First-principles data

compound; space group; case; method; result
CaScB4; P6/mmm, No. 191; Zr dopant on a Sc site, 1 in 4; WC; density of electronic states g(E) within roughly 0.4 eV on either side of the Fermi level 0.263 states/eV per atom
BaPt4In6; P-6m2, No. 187; neutral In-on-Pt antisite defect (8-fold site), 33-atom cell; SOGGA; density of electronic states g(E) within roughly 0.4 eV on either side of the Fermi level 0.360 states/eV per atom
Heusler ZrAu2In; -; neutral Zr-on-In antisite defect, 32-atom cell; hybrid DFT (HSE06); density of electronic states g(E) within roughly 0.4 eV on either side of the Fermi level 0.322 states/eV per atom
CaPt3B; P-31m, No. 162; neutral B self-interstitial, 30-atom cell; hybrid DFT (HSE06); density of electronic states g(E) within roughly 0.4 eV on either side of the Fermi level 0.269 states/eV per atom
MnAuZn6; P4/mmm; Ag substituting for Zn (next to 4 Mn and 8 Zn), 16.7% Ag; MS-B86bl; "density of electronic states g(E) within roughly 0.4 eV on either side of the Fermi level 0.326 states/eV per atom; spin polarization P close to the Fermi level -28.70 %; total spin magnetic moment of the cell 3.726 Bohr magnetons; largest local magnetic moment (spin contribution) 3.751 Bohr magnetons"
Au6AgIn2Sb; Cm, No. 8; Sn dopant on an In site (10-fold site), 1 in 6; DFT (r2SCAN); density of electronic states g(E) within roughly 0.4 eV on either side of the Fermi level 0.287 states/eV per atom
Ca3In4Ge2; P31m, No. 157; Pb dopant on an In site (12-fold site), 1 in 12; DFT-PBEsol; density of electronic states g(E) within roughly 0.4 eV on either side of the Fermi level 0.375 states/eV per atom
palladium triphosphide; Im-3, No. 204; As dopant on a P site, 1 in 24; DFT (LDA); density of electronic states g(E) within roughly 0.4 eV on either side of the Fermi level 0.395 states/eV per atom
Hf4PdCu; Cmmm, No. 65; neutral Pd-on-Cu antisite defect, 36-atom cell; DFT (r2SCAN); density of electronic states g(E) within roughly 0.4 eV on either side of the Fermi level 0.605 states/eV per atom
CdHfBi; Fmmm, No. 69; -; EV93; density of electronic states g(E) within roughly 0.4 eV on either side of the Fermi level 0.494 states/eV per atom
Nb3S4; P63/m; Br substituting for S (6-fold site), 12.5% Br; hybrid DFT (HSE06); density of electronic states g(E) within roughly 0.4 eV on either side of the Fermi level 0.174 states/eV per atom
Ba2Au4In3Sb; C222, No. 21; Pb dopant on an In site (5-fold site), 1 in 9; DFT-PBEsol; density of electronic states g(E) within roughly 0.4 eV on either side of the Fermi level 0.523 states/eV per atom